First-principles data

[PBEsol] VTa2N3 (R32): ΔEf = -1.3 eV atom⁻¹
[rSCAN] Zn3Pt2Pd2Sc2 (Cm) (remark: doubtful: it includes the strain energy of another functional's geometry): ΔEf = -0.8 eV atom⁻¹
[TASK] TiHf2S5Se, two-dimensional (2D) nanosheet: ionization potential = 6.5 eV
[rMS-RPBEl] Zr2Ti2NbN5 (R-3m), W substituting for Nb, 1 in 4: density of states N(E) averaged over approximately EF ± 0.4 eV = 0.399 states/eV per atom
[PBEsol] ZnZr3N (Cmcm): density of states N(E) averaged over approximately EF ± 0.2 eV = 0.647 states/eV per atom
[PBEsol] Rh8Ti, film, in (110) orientation,, about 11 Å thick ({100} on the underlying cubic axes), with Pt for the outermost Rh: calculated band gap = 0.0 eV
[r2SCAN] (10-10) Zn2RuZr3 surface (P-3m1), 15.9 Å film: surface energy = 1.8 J m-2
[BEEF-vdW] Ga4Au2Sc3 (C2/m), Si(Ga) center (next to 1 Au and 2 Ga), 1 in 16: density of states N(E) averaged over approximately EF ± 0.4 eV = 0.496 states/eV per atom
[HSE06] Al6IrSi2 (P31m), Ru(Ir) center, 1 in 6: substitution energy E_sub = 0.7 eV
[r2SCAN] Zn3Ti3N (Fd-3m), Sn(Ti) center, 1 in 12: substitution energy E_sub = 3.0 eV
[GFN1-xTB (tight binding)] Ge (P43212): bulk elastic modulus = 59 GPa; vs measured: bulk modulus 76 GPa (Ge-III, st12, pressure derivative fixed at 5, compression)
[PBEsol] Al3Cu4PtCo2 (P3m1): density of states N(E) averaged over approximately EF ± 0.4 eV = 0.810 states/eV per atom, near-EF spin polarization = -22.95 %, highest spin moment of any atom = 1.076 μB
[r2SCAN] (10-11) Zn2MgN2 surface (P-3m1), 7.7 Å film: surface energy = 1.1 J m-2
[PBEsol] InAsF6 (R-3), (11-20) surface, 7.6 Å film: ionization potential = 7.8 eV
[PBEsol] Zr4ZnO2 (P21/m), neutral Zn vacancy, 28-atom cell, from the pure elements: ΔEf = 1.4 eV
[EAM (force field)] Ag4Al7 (C2/m), (100) surface, 9.1 Å film: surface energy = 1.0 J m-2
[LDA] Ni2WTiHf2Si6 (Cm) (remark: doubtful: it includes the strain energy of another functional's geometry): ΔH_mix relative to HfTiNiSi3 (Amm2) and HfWNiSi3 (Amm2) = -9.616 meV atom⁻¹
[HISS] Nb2Ta3TiC3 (P3m1), neutral V(Ti) center, 36-atom cell: density of states N(E) averaged over approximately EF ± 0.4 eV = 0.275 states/eV per atom
[HSE06] β-BiFeO3 (Pnma), (100) surface, 11.1 Å film (remark: not the ground state): electron affinity = 4.0 eV
[PET-OMat-S (machine-learned potential)] (010) Ni2MgAs surface (Cmcm), 4.8 Å film: surface energy = 0.9 J m-2
[DD-r2SCANH+SOC] LuSc3C3 (Cc): calculated band gap = 0.9 eV
[mBEEF] Al12Mn (Im-3), Ag(Mn) center, 1 in 4: density of states N(E) averaged over approximately EF ± 0.4 eV = 0.301 states/eV per atom
[PBEsol] In11Sr3 (C2/m), Ge(In) center (10-fold site), 1 in 22: substitution energy E_sub = 0.3 eV
[BLYP] AlZn2Ca4 (R-3m), Ge(Al) center, 1 in 4: density of states N(E) averaged over approximately EF ± 0.4 eV = 0.695 states/eV per atom